According to DFT-HSE06, the Sn_Co defect in trigonal Co2AlSi2 (P-3m1, no. 164) (substituted fraction x = 1/12) has a mean density of states in a window of roughly ±0.4 eV centred on EF of 0.149 states/eV per atom. At the DFT-PBEsol level, a (110)-oriented film of DyS (~8 Å thick) (remark: not the ground state) shows a mean density of states in a window of roughly ±0.2 eV centred on EF of 3.120 states/eV per atom, a spin polarisation in the vicinity of the Fermi level of -88.76 % and a maximum local spin moment of 4.561 μ_B.